Computed values

According to DFT-r2SCAN, Pt3AlO2 in P3m1, no. 156 has a net spin moment of 0.0 μ_B/atom.
At the r²SCAN+U+rVV10 level, Li7MgMn6Se7Br7 in P3, no. 143 shows a net spin moment of 0.0 μ_B/atom.
According to r²SCAN+rVV10, BiGeRuO7 in Cc, no. 9 has a net spin moment of 0.0 μ_B/atom.
At the DFT-r2SCAN level, RuNb2O5 in P-1, no. 2 shows a net spin moment of 0.0 μ_B/atom.
According to r²SCAN+rVV10, ScVAsSe2 in P1, no. 1 (remark: the magnetic order is undecided) has a net spin moment of 0.1 μ_B/atom.
At the rev-vdW-DF2 level, PtSbS in P213, no. 198 shows a net spin moment of 0.0 μ_B/atom.
According to DFT-r2SCAN, NiNb2N4 in C2/m (remark: the magnetic order is undecided) has a net spin moment of 0.0 μ_B/atom.
At the DFT-r2SCAN level, Mn2Au3 in I4/mmm, no. 139 shows a net spin moment of 0.0 μ_B/atom.
At the r²SCAN+rVV10 level, CuAl2SbO6 in Pna21, no. 33 shows a net spin moment of 0.0 μ_B/atom.
At the r²SCAN+rVV10 level, YAu3P2 in P21/m shows a net spin moment of 0.0 μ_B/atom.
According to DFT-r2SCAN, η-Nb3Fe3N has a net spin moment of 1.0 μ_B/atom.
According to DFT-r2SCAN, BC3N in P3m1, no. 156 has a net spin moment of 0.0 μ_B/atom.
At the r²SCAN+rVV10 level, NaOH·H2O in C2/m, no. 12 shows a net spin moment of 0.0 μ_B/atom.
At the r²SCAN+U level, Si4O7 in R-3, no. 148 shows a net spin moment of 0.0 μ_B/atom.
At the r²SCAN+rVV10 level, Cr2Mn3 in I4/mmm, no. 139 (remark: the magnetic order is undecided) shows a net spin moment of 0.9 μ_B/atom.
According to DFT-r2SCAN, Sc3O4 in Cc, no. 9 has a net spin moment of 0.0 μ_B/atom.
According to r²SCAN+rVV10, HgGeSb2 in Cmmm, no. 65 has a net spin moment of 0.0 μ_B/atom.
According to r²SCAN+rVV10, HfOsIrGa in F-43m has a net spin moment of 0.0 μ_B/atom.
At the r²SCAN+rVV10 level, CoSi2Bi in P-3m1, no. 164 shows a net spin moment of 0.0 μ_B/atom.
At the DFT-r2SCAN level, ScZn2Ge3 in R-3m, no. 166 shows a net spin moment of 0.0 μ_B/atom.
According to r²SCAN+rVV10, Pd2S in Pmma, no. 51 has a net spin moment of 0.0 μ_B/atom.
According to r²SCAN+U, Sr2YGaO5 in Cc, no. 9 has a net spin moment of 0.0 μ_B/atom.
At the DFT-r2SCAN level, Rh4AsTe3 in Pmm2, no. 25 shows a net spin moment of 0.0 μ_B/atom.
According to DFT-r2SCAN, TiFe4Si3 in P4/mmm, no. 123 has a net spin moment of 0.0 μ_B/atom.
According to DFT-r2SCAN, HfW2O6 in Pnnm, no. 58 has a net spin moment of 0.0 μ_B/atom.
At the DFT-r2SCAN level, Cs2Pt in P-3m1, no. 164 shows a net spin moment of 0.0 μ_B/atom.
At the DFT-r2SCAN level, MnPd5As in P4/mmm, no. 123 shows a net spin moment of 0.7 μ_B/atom.
According to r²SCAN+rVV10, Co2Sc2Se5 in I4/mmm, no. 139 has a net spin moment of 0.0 μ_B/atom.
At the DFT-r2SCAN level, Sr2YPSe6 in I4/mcm, no. 140 (remark: the magnetic order is undecided) shows a net spin moment of 0.0 μ_B/atom.
According to DFT-r2SCAN, InRhVO6 in P-1 (remark: the magnetic order is undecided) has a net spin moment of 0.1 μ_B/atom.
According to DFT-r2SCAN, MgB8H6 in C2/m, no. 12 has a net spin moment of 0.0 μ_B/atom.
According to DFT-r2SCAN, AuGaZrO4 in P-1, no. 2 has a net spin moment of 0.0 μ_B/atom.